DFT results

HfZn$_4$ in Imma by DFT-r2SCAN -> density 9.37 g/cm³, energy above competing phases 34 meV/atom, cohesive energy 2.63 eV/atom, states at Fermi level 0.41 per eV per atom
ScNiGa5 in P4/mmm by DFT-r2SCAN -> net moment 0.00 μB/atom
Mo$_2$Si$_5$Ti$_4$ in Ibam, (010) face by DFT-r2SCAN -> work function 4.56 eV
Ga$_2$Mn$_6$Sn$_4$Tm in P6/mmm, (0001) face by RPBE -> surface energy 0.75 J/m2